Crystal  Symmetry  Case  Method  Remark  Computed largest gap near E<sub>F</sub> [eV]  Computed highest occupied to lowest unoccupied eigenvalue gap [eV]
Pb<sub>6</sub>S<sub>5</sub>Te  P-3m1, No. 164  Bi substitutional on S (Bi<sub>S</sub>) (site 2 of 3), substitution level 1/15  hybrid DFT (HSE06)  -  0.617  0.000
LiFeSn<sub>2</sub>O<sub>6</sub>  C2/c, No. 15  -  vdW-DF-cx  not the ground state  0.580  0.580
MgAl2O4 spinel  Fd-3m  S substituting for O, 1 in 32  DD-RSH-CAM  -  7.810  7.810
NaAg<sub>3</sub>S<sub>2</sub>  Fd-3m, No. 227  Au substitutional on Ag (Au<sub>Ag</sub>), substitution level 1/12  r²SCANh  -  1.893  1.893